DFT results

1. V_As near the HfO2/GaAs(001) interface (Ga-terminated GaAs), interface 1 (HfO2 on the upper cation-terminated (001) face of GaAs), 7.6 Å into GaAs, bonded to 4 Ga: r²SCAN (remark: one site in one model; a metastable level in HSE06; the same calculation in HSE06 missed its lab check) defect transition level (+1/0) above E_V of GaAs 0.41 eV, defect transition level (0/-1) above E_V of GaAs 0.35 eV